Relaxed structures from a DFT study of atomic Si adsorbed on Ni-terminated δ-Ni2Si(100) (axes b < a < c) precovered with 3.8 SiCl per nm²

They can include metastable forms and reference structures, such as a clean host or a free molecule. Learned potentials proposed many of the starting structures, and made any amorphous part.

A slab (Cl4Ni48Si29), relaxed in rev-vdW-DF2 with the first 32 atoms held:
81
Lattice="10.2355 0 0 -0.551 10.2207 0 0 0 22.5" pbc="T T F"
Ni 0.311 1.679 6
Ni 7.85 4.234 6
Ni 5.154 6.789 6
Ni 2.457 9.344 6
Ni 4.737 0.949 6.646
Ni 2.041 3.504 6.646
Ni 9.58 6.059 6.646
Ni 6.883 8.614 6.646
Si 9.008 0.055 6.872
Si 6.311 2.61 6.872
Si 3.615 5.165 6.872
Si 0.918 7.72 6.872
Si 2.542 1.332 7.232
Si -0.155 3.887 7.232
Si 7.384 6.443 7.232
Si 4.687 8.998 7.232
Ni 8.507 2.226 7.459
Ni 5.81 4.782 7.459
Ni 3.114 7.337 7.459
Ni 0.417 9.892 7.459
Ni 6.777 0.401 8.104
Ni 4.081 2.956 8.104
Ni 1.384 5.511 8.104
Ni 8.923 8.067 8.104
Ni 0.762 2.154 8.508
Ni 8.3 4.709 8.508
Ni 5.604 7.264 8.508
Ni 2.907 9.819 8.508
Ni 9.268 0.329 9.154
Ni 6.571 2.884 9.154
Ni 3.874 5.439 9.154
Ni 1.178 7.994 9.154
Si 9.815 6.303 9.32
Si 7.132 8.879 9.329
Si 4.986 1.216 9.351
Si 2.288 3.765 9.365
Si 3.376 7.607 9.726
Si 0.675 10.167 9.726
Si 8.775 2.475 9.76
Si 6.032 5.069 9.766
Ni 2.796 1.598 9.981
Ni 0.094 4.133 9.992
Ni 7.604 6.706 9.974
Ni 4.941 9.259 9.956
Ni 7.273 0.8 10.584
Ni 4.462 3.492 10.56
Ni 1.934 5.908 10.556
Ni 9.291 8.584 10.55
Ni 7.86 4.262 10.994
Ni 2.511 9.402 11.02
Ni 0.356 1.624 11.101
Ni 5.032 6.771 11.157
Si 0.913 7.688 11.513
Ni 4.745 0.932 11.642
Ni 2.027 3.528 11.648
Ni 9.514 6.029 11.572
Ni 6.864 8.57 11.63
Si 6.312 2.633 11.681
Si 9.09 0.02 12.077
Si 4.637 8.939 12.249
Si 2.486 1.346 12.299
Si -0.177 3.87 12.341
Si 3.502 5.2 12.31
Si 7.353 6.372 12.305
Ni 8.476 2.208 12.364
Ni 5.773 4.742 12.434
Ni 0.515 9.735 12.482
Ni 2.932 7.445 12.571
Ni 4.071 2.949 13
Ni 1.258 5.635 12.953
Ni 8.971 8.01 13.008
Ni 6.787 0.332 13.067
Si 0.9 7.731 13.915
Si 7.171 8.785 14.031
Si 4.99 1.226 14.077
Si 7.519 2.091 14.393
Si 5.741 3.687 14.433
Cl 4.103 0.272 15.684
Cl 6.266 7.873 15.65
Cl 8.464 1.713 16.201
Cl 5.242 4.443 16.295

A slab (Cl4Ni48Si29), relaxed in rev-vdW-DF2 with the first 32 atoms held:
81
Lattice="10.2355 0 0 -0.551 10.2207 0 0 0 22.5" pbc="T T F"
Ni 0.311 1.679 6
Ni 7.85 4.234 6
Ni 5.154 6.789 6
Ni 2.457 9.344 6
Ni 4.737 0.949 6.646
Ni 2.041 3.504 6.646
Ni 9.58 6.059 6.646
Ni 6.883 8.614 6.646
Si 9.008 0.055 6.872
Si 6.311 2.61 6.872
Si 3.615 5.165 6.872
Si 0.918 7.72 6.872
Si 2.542 1.332 7.232
Si -0.155 3.887 7.232
Si 7.384 6.443 7.232
Si 4.687 8.998 7.232
Ni 8.507 2.226 7.459
Ni 5.81 4.782 7.459
Ni 3.114 7.337 7.459
Ni 0.417 9.892 7.459
Ni 6.777 0.401 8.104
Ni 4.081 2.956 8.104
Ni 1.384 5.511 8.104
Ni 8.923 8.067 8.104
Ni 0.762 2.154 8.508
Ni 8.3 4.709 8.508
Ni 5.604 7.264 8.508
Ni 2.907 9.819 8.508
Ni 9.268 0.329 9.154
Ni 6.571 2.884 9.154
Ni 3.874 5.439 9.154
Ni 1.178 7.994 9.154
Si 4.983 1.214 9.321
Si 2.286 3.773 9.333
Si 9.832 6.32 9.334
Si 7.143 8.876 9.314
Si 8.766 2.484 9.742
Si 6.053 5.056 9.736
Si 3.361 7.585 9.779
Si 0.662 10.151 9.767
Ni 2.794 1.592 9.946
Ni 4.937 9.255 9.92
Ni 0.088 4.14 9.969
Ni 7.62 6.705 9.954
Ni 4.475 3.493 10.549
Ni 7.257 0.823 10.562
Ni 1.831 5.954 10.554
Ni 9.355 8.512 10.565
Ni 7.878 4.275 10.999
Ni 0.323 1.711 11.056
Ni 5.172 6.748 11.089
Ni 2.5 9.39 11.051
Ni 4.748 0.937 11.604
Ni 2.051 3.497 11.586
Ni 9.555 6.036 11.586
Ni 6.85 8.603 11.587
Si 6.311 2.637 11.679
Si 0.923 7.702 11.921
Si 9.027 0.054 11.975
Si 3.571 5.126 12.218
Si 4.647 8.955 12.204
Si 2.501 1.347 12.261
Si -0.16 3.847 12.314
Si 7.358 6.38 12.272
Ni 3.094 7.321 12.309
Ni 0.421 9.867 12.295
Ni 8.46 2.224 12.378
Ni 5.812 4.727 12.455
Ni 1.353 5.471 12.946
Ni 4.079 2.935 12.987
Ni 8.848 8.027 12.987
Ni 6.763 0.349 13.057
Si 7.113 8.816 14.05
Si 4.973 1.222 14.074
Si 0.054 6.793 14.117
Si 7.51 2.087 14.407
Si 5.73 3.679 14.454
Cl 4.055 0.237 15.644
Cl 6.173 7.863 15.623
Cl 8.434 1.679 16.222
Cl 5.2 4.419 16.315

A slab (Cl4Ni48Si29), relaxed in rev-vdW-DF2 with the first 32 atoms held:
81
Lattice="10.2355 0 0 -0.551 10.2207 0 0 0 22.5" pbc="T T F"
Ni 0.311 1.679 6
Ni 7.85 4.234 6
Ni 5.154 6.789 6
Ni 2.457 9.344 6
Ni 4.737 0.949 6.646
Ni 2.041 3.504 6.646
Ni 9.58 6.059 6.646
Ni 6.883 8.614 6.646
Si 9.008 0.055 6.872
Si 6.311 2.61 6.872
Si 3.615 5.165 6.872
Si 0.918 7.72 6.872
Si 2.542 1.332 7.232
Si -0.155 3.887 7.232
Si 7.384 6.443 7.232
Si 4.687 8.998 7.232
Ni 8.507 2.226 7.459
Ni 5.81 4.782 7.459
Ni 3.114 7.337 7.459
Ni 0.417 9.892 7.459
Ni 6.777 0.401 8.104
Ni 4.081 2.956 8.104
Ni 1.384 5.511 8.104
Ni 8.923 8.067 8.104
Ni 0.762 2.154 8.508
Ni 8.3 4.709 8.508
Ni 5.604 7.264 8.508
Ni 2.907 9.819 8.508
Ni 9.268 0.329 9.154
Ni 6.571 2.884 9.154
Ni 3.874 5.439 9.154
Ni 1.178 7.994 9.154
Si 4.988 1.212 9.329
Si 2.287 3.78 9.326
Si 7.145 8.873 9.316
Si 9.828 6.326 9.351
Si 8.764 2.481 9.737
Si 6.054 5.05 9.736
Si 3.349 7.588 9.784
Si 0.661 10.144 9.78
Ni 2.796 1.596 9.926
Ni 4.932 9.259 9.922
Ni 0.091 4.139 9.958
Ni 7.613 6.701 9.974
Ni 9.367 8.499 10.531
Ni 7.269 0.806 10.572
Ni 4.467 3.482 10.581
Ni 1.787 5.98 10.556
Ni 7.884 4.262 10.984
Ni 0.317 1.717 11.058
Ni 5.174 6.762 11.078
Ni 2.503 9.394 11.051
Ni 4.752 0.955 11.63
Ni 2.033 3.487 11.589
Ni 9.544 6.045 11.594
Ni 6.847 8.585 11.575
Si 6.336 2.636 11.661
Si 9.035 0.024 12.018
Si 3.579 5.181 12.039
Si 2.505 1.314 12.216
Si 4.652 8.951 12.206
Si -0.207 3.87 12.293
Si 7.368 6.368 12.309
Ni 3.062 7.342 12.282
Si 0.842 7.663 12.258
Ni 0.425 9.859 12.272
Ni 8.47 2.206 12.382
Ni 5.799 4.729 12.433
Ni 1.321 5.488 12.941
Ni 8.863 8.055 12.919
Ni 6.779 0.316 13.046
Ni 4.029 2.921 13.069
Si 5.024 1.202 14.083
Si 2.448 4.066 14.123
Si 7.17 8.817 14.062
Si 7.518 2.058 14.4
Si 5.782 3.703 14.428
Cl 4.095 0.259 15.669
Cl 6.24 7.917 15.675
Cl 8.383 1.66 16.245
Cl 5.346 4.432 16.327

A slab (Cl4Ni48Si29), relaxed in rev-vdW-DF2 with the first 32 atoms held:
81
Lattice="10.2355 0 0 -0.551 10.2207 0 0 0 22.5" pbc="T T F"
Ni 0.311 1.679 6
Ni 7.85 4.234 6
Ni 5.154 6.789 6
Ni 2.457 9.344 6
Ni 4.737 0.949 6.646
Ni 2.041 3.504 6.646
Ni 9.58 6.059 6.646
Ni 6.883 8.614 6.646
Si 9.008 0.055 6.872
Si 6.311 2.61 6.872
Si 3.615 5.165 6.872
Si 0.918 7.72 6.872
Si 2.542 1.332 7.232
Si -0.155 3.887 7.232
Si 7.384 6.443 7.232
Si 4.687 8.998 7.232
Ni 8.507 2.226 7.459
Ni 5.81 4.782 7.459
Ni 3.114 7.337 7.459
Ni 0.417 9.892 7.459
Ni 6.777 0.401 8.104
Ni 4.081 2.956 8.104
Ni 1.384 5.511 8.104
Ni 8.923 8.067 8.104
Ni 0.762 2.154 8.508
Ni 8.3 4.709 8.508
Ni 5.604 7.264 8.508
Ni 2.907 9.819 8.508
Ni 9.268 0.329 9.154
Ni 6.571 2.884 9.154
Ni 3.874 5.439 9.154
Ni 1.178 7.994 9.154
Si 9.849 6.319 9.284
Si 7.12 8.88 9.297
Si 4.983 1.229 9.406
Si 2.32 3.775 9.373
Si 8.773 2.494 9.714
Si 0.661 10.175 9.698
Si 6.056 5.03 9.771
Si 3.352 7.584 9.795
Ni 0.112 4.142 9.936
Ni 7.635 6.708 9.891
Ni 2.791 1.594 9.994
Ni 4.932 9.249 9.976
Ni 7.135 1.003 10.599
Ni 4.549 3.454 10.597
Ni 1.868 5.947 10.632
Ni 9.445 8.473 10.603
Ni 0.341 1.705 11.035
Ni 7.881 4.158 11.004
Ni 2.333 9.356 11.007
Ni 5.134 6.724 11.115
Ni 9.577 5.996 11.518
Si 8.98 0.06 11.555
Ni 2.05 3.511 11.622
Ni 6.876 8.556 11.575
Ni 4.668 0.842 11.683
Si 7.324 6.379 12.133
Si 0.867 7.689 12.103
Si 6.221 2.47 12.248
Si 2.464 1.348 12.334
Si -0.129 3.813 12.252
Si 3.6 5.105 12.337
Si 4.703 8.951 12.299
Ni 3.086 7.347 12.38
Ni 5.901 4.69 12.47
Ni 8.533 2.184 12.579
Ni 0.233 9.933 12.605
Ni 6.878 0.31 13.001
Ni 4.064 2.908 12.95
Ni 1.306 5.503 13.033
Ni 8.877 7.864 13.043
Si 2.409 9.321 13.509
Si 7.717 4.013 13.834
Si 9.313 5.84 13.92
Si 9.225 0.428 14.028
Si 7.126 8.731 14.048
Cl 0.739 5.66 15.329
Cl 6.119 7.829 15.617
Cl 7.058 3.546 15.773
Cl 9.843 1.006 15.925
